* Cu2CrSe4 [P-42m]: hybrid DFT (HSE06) (remark: doubtful: it includes the strain energy of another functional's geometry) formation energy -0.1 eV/atom